DFT results

| Compound | System | Method | Remark | Average phonon-defect scattering rate at 2 THz due to the mass difference only [ns⁻¹] | Average phonon-defect scattering rate at 3 THz due to the mass difference only [ns⁻¹] | Average phonon-defect scattering rate at 4 THz due to the mass difference only [ns⁻¹] | Average phonon-defect scattering rate at 6 THz due to the mass difference only [ns⁻¹] | Average phonon-defect scattering rate at 8 THz due to the mass difference only [ns⁻¹] | Average phonon-defect scattering rate at 12 THz due to the mass difference only [ns⁻¹] |
|---|---|---|---|---|---|---|---|---|---|
| zinc-blende CSi | Be on the Si site, N_defect = 1e20 cm^-3, charge state -2, free-carrier scattering omitted | PBEsol (partly with r²SCAN force constants) + T-matrix and Boltzmann transport | the same calculation in r2SCAN missed its lab check on dopants that give free carriers; the change in the bonds probably reaches beyond the atoms calculated | 0.034 | 0.17 | 0.56 | 3.0 | 12 | 78 |